DFT results

amorphous InGaZnO4 of low density (4.75 g/cm³), O atom (bonded to 2 In, 1 Ga and 1 Zn; 2.34 Å from the defect) at an O vacancy (charge +2; the missing O was bonded to 3 In; nearest metals In at 2.3 Å, In at 2.5 Å, In at 2.7 Å, Ga at 3.2 Å and Ga at 3.6 Å) | r2SCAN meta-GGA (remark: not checked against measurements; a learned potential made the glass; without the cell's charged background, about 0.2 eV higher per unit of positive charge; with the core hole its sign may differ) | initial-state ΔBE(O 1s) vs. the O mean in the defect-free film 0.76 eV | O 1s BE shift (initial state only, same atom, defective minus pristine) 0.90 eV